compound, symmetry, system, functional, result
ScInGaAl2N5, Cm, -, DFT (LDA), mean electron effective mass 0.32 m_e
NbNaO3, -, "film with its surfaces parallel to the (10-11) planes, about 9 Å thick", HSE06@PBE, theoretical smallest direct gap 5.878 eV